First-principles data

DFT (PBEsol) run on zinc-blende AlSb, (110) surface plane, 10.9 Å thick film finished: electron affinity = 4.43 eV; vs experiment: electron affinity = 3.65 eV (single crystal, (110) face, photoelectric threshold minus gap)
PET-MAD-S 1.6 (machine-learned potential) run on Cs2SiSe4 (P-1), Al substituting for Si, 1 in 4 finished: ΔE_sub = -0.33 eV
DFT (PBEsol) run on LiSr3AsO6 (R-3c) finished: effective mass of electrons = 0.45 m0
PBE+D3(BJ) run on Mg4SnSi3N8 (C2), neutral Mg on the Si site (Mg_Si) (site 2 of 2), 32-site supercell, all Δμ = 0 relative to the elemental phases (remark: doubtful: it includes the strain energy of another functional's geometry) finished: defect formation energy = 5.12 eV
DFT (PBEsol) run on Ru4Ge3Si (R3), neutral Ru vacancy defect (Vac_Ru) (next to 6 Ge, 6 Ru and 1 Si), calculated in a cell of 32 atoms finished: average outward movement of the atoms coordinating the defect site = -0.066 Å, maximum host-atom displacement = 0.199 Å
r2SCAN meta-GGA run on NiAs-type PtSn (P63/mmc), (10-10) surface, 14.3 Å film finished: surface energy = 1.02 J/m²
r2SCAN meta-GGA run on potassium titanium fluoride (K2TiF6) (P-3m1), (10-10) surface plane, 19.8 Å thick film finished: ionization potential = 7.84 eV
DFT (PBEsol) run on B2NP (R3m), (11-20) surface, 5.8 Å film finished: surface energy = 0.20 J/m²